Computed values

| Compound | Space group | Method | Remark | Result |
|---|---|---|---|---|
| Hf5SnSb2 (hafnium tin antimonide) | I4/mcm | r2SCAN | - | unscreened Drude ħω_p 2.32 eV; minimum Drude plasma frequency over polarization directions 1.85 eV; lowest plasmon energy 17.86 eV; fraction of incident sunlight absorbed by an opaque specimen 47 %; visible light transmission (VLT) through a 10 nm film 30 %; width of the hyperbolic frequency range 0.00 eV |
| Tl2GaPaCl8 (thallium gallium protactinium chloride) | P2/m | r²SCAN+rVV10 shifted to the HSE06 gap | - | refractive index for 589 nm light polarised at an angle of 34° to the a-axis 1.93; n_b(589 nm) 2.17; principal refractive index at 589 nm (axis inclined 33° to c) 2.20 |
| intermetallic MgNiIn5 | P4/mmm | r2SCAN | elastically unstable | volumetric mass density 7.07 g/cm3 |
| Y2MgPd3 | P-3m1 | r2SCAN | - | ε_1 at 633 nm -8.4; imaginary part of the dielectric constant at a wavelength of 633 nm 4.8 |